First-principles data

We ran r2SCAN+rVV10 with HSE06 band edges on AgSbF6(100) with a TiSi(210) overlayer (remark: this method failed a lab check: a barrier's change between two metals on one substrate) and found that its Schottky barrier height for electrons is 0.17 eV and its Schottky barrier height for holes is 3.17 eV.
When CaTa4O11(10-12) with a VP(10-10) overlayer is calculated with r2SCAN+rVV10 with HSE06 band edges (remark: this method failed a lab check: a barrier's change between two metals on one substrate), the Schottky barrier height for electrons is 1.68 eV and the Schottky barrier height for holes is 3.27 eV.
When monolayer MoSSe (S side down) on Pt(100) is calculated with r2SCAN+rVV10 with HSE06 band edges (remark: this method failed a lab check: a barrier's change between two contacts, against spectra), the Schottky barrier height for electrons is 0.79 eV and the Schottky barrier height for holes is 1.157 eV.
We ran r2SCAN with HSE06 band edges on the interface between CoSi and CdTe(001) (remark: this method failed a lab check: a barrier's change between two contacts on one III–V crystal; this method failed a lab check: a barrier's change between two nitrides or other such compounds on Si or Ge) and found that its Schottky barrier height for electrons is 0.38 eV and its Schottky barrier height for holes is 0.86 eV.
We ran r2SCAN with HSE06 band edges on the interface between Zr2Ga and Si(110) (remark: this method failed its lab check) and found that its Schottky barrier height for electrons is 0.29 eV and its Schottky barrier height for holes is 0.83 eV.
We ran r2SCAN+rVV10 with HSE06 band edges on Ag2MoO4(111) with a Hf3Al3C5(0001) overlayer (remark: this method failed a lab check: a barrier's change between two metals on one substrate) and found that its Schottky barrier height for electrons is 1.65 eV and its Schottky barrier height for holes is 1.85 eV.
When the interface between La2Ni3 and CdZnTe2(001) is calculated with r2SCAN with HSE06 band edges (remark: this method failed its lab check), the Schottky barrier height for electrons is -0.14 eV and the Schottky barrier height for holes is 1.62 eV.
We ran r2SCAN with HSE06 band edges on the interface between Cd and Ge(111) and found that its Schottky barrier height for electrons is 0.66 eV and its Schottky barrier height for holes is -0.01 eV.